Crystal & Case & Method & Remark & Change in transition-state energy from the clean surface, with both energies relative to the gas [eV] \\
\hline
reaction Ru(PhEt)(chd)* → Ru(cyclo[C(CHCH3)CHCHCHCHCH])(chd)* + H* on Ru(0001) precovered with 10.1 H per nm² & 1.59 nm² cell, PhEt: ethylbenzene, chd: 1,3-cyclohexadiene & RPBE//rev-vdW-DF2 & the search may have missed a lower arrangement of the layer & 0.46 \\
the reaction HF* → F* + H* on Mo(110) precovered with 7.1 F per nm² & 1.12 nm² cell & optB88-vdW//rev-vdW-DF2 & the same calculation in rev-vdW-DF2 missed its lab check on clean surfaces' barriers & 0.42 \\